Simulation summary

Compound  System  Theory  Remark  Result
the reaction SiH3CH3* → SiH2CH3* + H* on Si-terminated Mo3Si(110) precovered with 8.9 Si per nm²  1.35 nm² cell  optB88-vdW//rev-vdW-DF2  not checked against measurements  reaction energy (each species adsorbed separately) -0.81 eV
reaction Ni(CH3N(CH3)CH2C(CH3)O)(dmap)* → Ni(dmap)* + CH3N(CH3)CH2C(CH3)O* on Ni(111)  dmap: 1-dimethylamino-2-propoxide  rev-vdW-DF2  this method puts whole depositions too far uphill  reaction energy (each species adsorbed separately) 0.13 eV
porous OSG (SiCOH) network of composition Si₂₇C₁₈O₄₅H₅₄ with three Si atoms for every two methyl groups  reaction Si-O + CH3OH → Si-OCH3 + H-O of one molecule with one Si-O bond, at one 1.61 Å bond picked for a low transition state, with the attacked Si bonded to 4 O, and the leaving O to 2 Si at an angle of 148° to the bond  PBE0-D3(BJ) on r2SCAN+rVV10 geometries  the same calculation in r2SCAN+rVV10 missed its lab check on reaction energies; the glass is a bond-switching model  reaction energy (from the free gas and the empty glass, negative if favourable) -0.19 eV
AlCl₂I* dissociating to AlCl₂* + I* on Al/Cu-terminated θ-CuAl₂(101)  -  RPBE//rev-vdW-DF2  this method puts whole depositions too far uphill  reaction energy (each species adsorbed separately) -0.16 eV
(101̄0) α-quartz SiO₂ bearing 7.6 vicinal OH groups per nm²  etch step (*O)SiF3 + HF(g) → *OH + SiF4(g) (HF breaking the last Si-O back bond, with a neighbouring group of the surface as the proton's relay; once the site has reacted with 2 HF), 1.31 nm² cell  HSE06-D3(BJ)//r2SCAN+rVV10  not checked against measurements; other bonds change too  reaction energy (from the separated reactants to the separated products) 0.05 eV; reaction energy (from the separated reactants to the adsorbed products, before desorption) -0.28 eV
otherwise clean Ge(001)-2×1  reaction SiH2Cl* → SiHCl* + H* (decomposition of an adsorbed fragment; the group's H moves to a surface Ge atom that is two bonds from its site, and its Si atom bonds to a surface Ge atom that is two bonds from its site) at the two atoms of one dimer (Ge-SiH2Cl and Sn-Cl), 2.56 nm² cell  r2SCAN+rVV10  not checked against measurements; a state with two lone dangling bonds may have a lower, spin-polarized form; the reference surface relaxed to a lower form  reaction energy 0.22 eV
the reaction CH3OH* → CH3* + OH* on Ru(0001) precovered with 1.3 dmpd per nm²  1.59 nm² cell, dmpd: 2,4-dimethylpentadienyl  optB88-vdW//rev-vdW-DF2  not checked against measurements  reaction energy (each species adsorbed separately) -0.73 eV
the reaction CF2O* → CFO* + F* on Rh(100)  -  rev-vdW-DF2  not checked against measurements  reaction energy (each species adsorbed separately) -0.91 eV
surface reaction CH₂NH_ads → CH₂N_ads + H_ads on CoSi₂(110), Co/Si termination  -  r2SCAN+rVV10//rev-vdW-DF2  not checked against measurements  reaction energy (each species adsorbed separately) 0.34 eV
HCOOH* → COOH* + H* on Mo(110) precovered with 7.1 CO/nm²  1.12 nm² cell  rev-vdW-DF2  not checked against measurements  reaction energy (each species adsorbed separately) -0.43 eV
CH₃CCH_ads → CH₂CCH_ads + H_ads on aluminum-terminated Ni₂Al₃(101̄1)  -  r2SCAN+rVV10//rev-vdW-DF2  not checked against measurements  reaction energy (each species adsorbed separately) -0.20 eV
β-Si₃N₄(0001) with surface group densities of 6.0 nm⁻² for OH and 6.0 nm⁻² for NH  etch step (*N)2(*NH)Si(OH) + HF(g) + NH3(g) → (*N)2(*NH)SiF + H2O(g) + NH3(g) (HF replacing OH, with NH3 as the proton's relay), 1.50 nm² cell  rev-vdW-DF2//r2SCAN+rVV10  not checked against measurements; the surface is metastable, as it has a lower form  reaction energy (from the separated reactants to the separated products) -0.28 eV; reaction energy (from the separated reactants to the adsorbed products, before desorption) -1.34 eV; desorption energy of both gaseous products 1.06 eV
the reaction CH3CCHC(CH2)O* → CH2CCHC(CH2)O* + H* on Al-terminated NiAl(100)  -  rev-vdW-DF2  not checked against measurements  reaction energy (each species adsorbed separately) -0.36 eV
(011̄2) facet of InF₃  ligand transfer F* + BCl3 → Cl* + BFCl2, which hands Cl to a top In atom (originally bonded to 6 F; already with 2 Cl in place of as many F), 1.17 nm² cell  RPBE//r2SCAN+rVV10  not checked against measurements; other bonds change too  reaction energy (from the separated reactants to the adsorbed products, before desorption) 0.13 eV
surface reaction CH₃C_ads → CH₂C_ads + H_ads on HfN(100), Hf/N termination  -  r2SCAN+rVV10//rev-vdW-DF2  not checked against measurements  reaction energy (each species adsorbed separately) -0.37 eV
SiHCl₂* dissociation to SiCl₂* and H* on NiSi(010) with mixed Ni/Si termination (indexed with b < a < c)  -  r2SCAN+rVV10//rev-vdW-DF2  not checked against measurements  reaction energy (each species adsorbed separately) -0.76 eV
ZrF₄* + AlI₂* → AlFI₂* + ZrF₃* on the Al-terminated (110) surface of D0₂₃ ZrAl₃  -  rev-vdW-DF2  this method puts whole depositions too far uphill  reaction energy (each species adsorbed separately) 0.54 eV
Si(110), with one F on each top Si atom  etch step (*Si)(*SiF)SiF2 + Br(g) → (*Si)SiBrF2 + *SiF• (Br• breaking the Si-Si chain bond; once the site has reacted with 1 F2), 1.25 nm² cell  rev-vdW-DF2//r2SCAN+rVV10  not checked against measurements; without the halogen atom's spin-orbit coupling  reaction energy (from the separated reactants to the product) -1.11 eV
the reaction IrF3* → IrF2* + F* on Ir(100)  -  r2SCAN+rVV10//rev-vdW-DF2  this method puts whole depositions too far uphill  reaction energy (each species adsorbed separately) -0.45 eV
the reaction AlCl2* + CuI* → AlCl2I* + Cu* on Al/Cu-terminated η2-CuAl(001) (axes b < c < a)  -  r2SCAN+rVV10//rev-vdW-DF2  this method puts whole depositions too far uphill  reaction energy (each species adsorbed separately) 0.44 eV
Si₀.₅Ge₀.₅(001)-(2×1) at the Si in-plane lattice parameter (ε = −2.0%), otherwise clean  reaction SnH2* → SnH* + H* (decomposition of an adsorbed fragment; the group's H moves to a surface Ge atom that is bonded to its site) bridging neighbouring atoms of two dimers in one row (Si and Si), 2.36 nm² cell  rev-vdW-DF2//r2SCAN+rVV10  not checked against measurements; a state with two lone dangling bonds may have a lower, spin-polarized form; one random arrangement of the alloy  reaction energy -0.17 eV
the reaction Si2H6* + I* → SiH3SiH2* + HI* on Si-terminated tetragonal MoSi2(112) precovered with 5.6 I per nm²  1.24 nm² cell  RPBE//rev-vdW-DF2  not checked against measurements; the surface itself rearranges; the layer rearranges into a higher form than its reference, and a lower one may exist; the search may have missed a lower arrangement of the layer  reaction energy (each species adsorbed separately) 0.48 eV
the reaction cyclo[CCHCHCHCH]* → cyclo[CCCHCHCH]* + H* on Sc/Si-terminated ScSi(010) (axes c < a < b)  -  optB88-vdW//rev-vdW-DF2  not checked against measurements  reaction energy (each species adsorbed separately) 0.15 eV
4H-SiC(000-1), with one H on each top C atom  etch step (*Si)3CH + OH(g) → (*Si)3C• + H2O(g) (OH• taking H), 0.98 nm² cell  r2SCAN+rVV10  not checked against measurements; on the hexagonally stacked one of this polytype's two terraces  reaction energy (from the separated reactants to the separated products) -0.88 eV; reaction energy (from the separated reactants to the adsorbed products, before desorption) -1.20 eV; desorption energy of the gaseous product 0.32 eV
amorphous silicon nitride with excess silicon and 13 at.% incorporated H (SiN:H, simulated as Si₅₂N₅₆H₁₆)  reaction Si-H + H2 → Si-H + H2 of one molecule with one Si-H bond, at one 1.46 Å bond picked as typical, with the attacked Si bonded to 1 H, 2 N and 1 Si, and the leaving H to 1 Si  PBE0-D3(BJ) on r2SCAN+rVV10 geometries  the same calculation in r2SCAN+rVV10 missed its lab check on reaction energies; the glass is a bond-switching model; an exchange, so it measures only a rearrangement of the glass  reaction energy (from the free gas and the empty glass, with the by-product removed to the gas, negative if favourable) 0.00 eV
bare (010) surface of β-Ga₂O₃  etch step *OH + *OH → *O + H2O(g) (H2O forming from OH and a neighbouring OH; once the site has reacted with 2 HF), 1.37 nm² cell  RPBE//r2SCAN+rVV10  not checked against measurements; the initial surface may have a lower form; the product is barely a minimum; the surface is metastable, as it has a lower form  reaction energy (to the adsorbed products, before desorption) 1.57 eV
hydroxylated bixbyite Y2O3(111), with 3.1 bridging OH per nm²  etch step *Y + *OH + HF(g) + NH3(g) → *Y-F + H2O(g) + NH3(g) (HF turning OH into H2O, with NH3 as the proton's relay), 1.94 nm² cell  HSE06-D3(BJ)//r2SCAN+rVV10  not checked against measurements  reaction energy (from the separated reactants to the separated products) -0.58 eV
bond scission in adsorbed SiClOCH(CH₃)₂ yielding SiOCH(CH₃)₂* + Cl* on the Si/Ti-terminated (131) plane of the C54 polymorph of TiSi₂ (Miller indices for a < b < c)  -  RPBE//rev-vdW-DF2  not checked against measurements  reaction energy (each species adsorbed separately) -0.54 eV
amorphous Si2N2O with 1.7 NH2, 3.4 OH and 3.4 NH per nm²  etch step (*N)(*O)2Si(NH2) + HF(g) + NH3(g) → (*N)(*O)SiF(NH2) + *OH + NH3(g) (HF breaking the Si-O back bond, with NH3 as the proton's relay), at the Si that starts bonded to O at 1.63, O at 1.64, N at 1.71 and N at 1.72 Å, whose 1.63 Å bond breaks, 1.18 nm² cell  r2SCAN+rVV10  not checked against measurements; its edge-sharing tetrahedra may be unusually reactive; one patch of a glass that a learned potential made; one site of one small amorphous model; the surface is metastable, as it has a lower form  reaction energy (from the separated reactants to the separated products) -0.36 eV; reaction energy (from the separated reactants to the adsorbed products, before desorption) -1.24 eV
hydroxylated α-Al2O3(0001), with 15.3 bridging OH per nm²  reaction O-H* + (O)2Zr(NEtMe)2* → (O)3Zr(NEtMe)* + HNEtMe (later ligand exchange; following O-H* + Zr(NEtMe)4 → O-Zr(NEtMe)3* + HNEtMe and then O-H* + O-Zr(NEtMe)3* → (O)2Zr(NEtMe)2* + HNEtMe; the grafted Zr is bonded to two O and one OH of the surface), 1.37 nm² cell  rev-vdW-DF2//r2SCAN+rVV10  not checked against measurements  reaction energy (to the separated products) 0.15 eV; reaction energy (to the separated products, at the best site found) 0.09 eV; reaction energy (to the adsorbed products, before desorption) -0.65 eV; desorption energy of the gaseous product 0.80 eV
elementary step SiFN(CH₃)₂* + * → N(CH₃)₂* + SiF* on Si-terminated Mo₅Si₃(110)  -  RPBE//rev-vdW-DF2  not checked against measurements  reaction energy (each species adsorbed separately) 0.08 eV
HfBr₂(ads) → HfBr(ads) + Br(ads) on HfSi(210) (Si termination, b < c < a setting)  -  RPBE//rev-vdW-DF2  this method puts whole depositions too far uphill  reaction energy (each species adsorbed separately) 0.98 eV